First-principles data

Calculations on rhombohedral BaZnSnWO6 (R3m, #160) with r²SCAN yield a volume of 13.7 Å³ per atom.
Calculations on trigonal Mg2NiO3 (P-3m1, #164) (temperature: 300) with Boltzmann equation in PET-OMat, on a structure that the potential relaxed and DFT didn't (remark: without scattering by spins) yield a lattice thermal conductivity along b at 300 K by the Boltzmann equation in a learned potential of 21.76 W/(m K) and a lattice thermal conductivity along c at 300 K by the Boltzmann equation in a learned potential of 14.64 W/(m K).